Task: estimate the SevenNet-l3i5 (machine-learned potential) result for intermetallic ZrTiNb4Cd2 (space group P-4m2, No. 115) (1/1 SL).
Answer: Debye temperature (elastic) 217.2 K

Experimentally, CuInS2 (I-42d) has a Debye temperature of 273 K (T -> 0 K).
Task: estimate the DFT (r2SCAN) result for CuAu-ordered CuInS2 (space group P-4m2).
Answer: stiffness matrix element C33 94.47 GPa, stiffness matrix element C44 36.71 GPa, Voigt-Reuss-Hill Poisson ratio ν_VRH 0.337, vL (polycrystal) 4.826 km/s, shear sound speed (polycrystalline) 2.393 km/s and Debye temperature (elastic) 288.8 K

Task: estimate the DFT (r2SCAN) result for Hf4GaGe (space group P4/mbm) (2 + 2 superlattice).
Answer: formation enthalpy -0.6 eV per atom

Q: What does hybrid DFT (HSE06) give for SrFeO2 (space group Cmcm)?
A: The calculated energy band gap is 2.5 eV.

Task: estimate the EAM (force field) result for intermetallic Pt2Al (space group I4/mmm, No. 139) (remark: doubtful: it relaxed to a cell whose proportions differ from the given one's by over 8%).
Answer: isotropic shear modulus μ (Hill approximation) 52.93 GPa, Young's modulus (Voigt–Reuss–Hill average) 145.7 GPa, stiffness matrix element C11 308.6 GPa, stiffness matrix element C12 160.5 GPa, stiffness matrix element C13 166.7 GPa and stiffness matrix element C33 208.1 GPa

Q: What does PET-OMat-S+D3(BJ) (machine-learned potential) give for AgCuAlGaSe2Te2 (space group P2, No. 3) (2/2 SL)?
A: The formation enthalpy is -0.3 eV per atom.

Task: estimate the DFT (r2SCAN) result for the strontium iron copper oxide Sr2FeCuO4 (space group Amm2, No. 38) (1/1 SL).
Answer: mean nearest-neighbour (NN) distance of iron for a coordination number of 4 1.933 angstrom

Q: What does MACE-MPA-0 (machine-learned potential) give for IrPtSi2 (space group Pmc21) (1 + 1 superlattice)?
A: The compression modulus is 208 GPa.

Task: estimate the AM05 result for the rubidium gold carbide RbAuC2 (space group P4/mmm, No. 123).
Answer: atomic volume 27 Å3/atom

Q: What does MACE-MPA-0 (machine-learned potential) give for SrCaMgPAs (space group Cmc21, No. 36)?
A: The formation enthalpy is -1.1 eV per atom.

Task: estimate the EAM (force field) result for L21 TaNi2Al.
Answer: isotropic shear modulus μ (Hill approximation) 28.16 GPa, Young's modulus (Voigt–Reuss–Hill average) 78.70 GPa, stiffness matrix element C11 137.3 GPa, stiffness matrix element C12 123.5 GPa, stiffness matrix element C44 64.50 GPa and Voigt-Reuss-Hill Poisson ratio ν_VRH 0.398

Q: What does DFT (LDA) give for the lanthanum scandium aluminum oxide LaScAl2O6 (space group P4/mmm, No. 123) (2/2 SL)?
A: The atomic volume is 10 Å3/atom.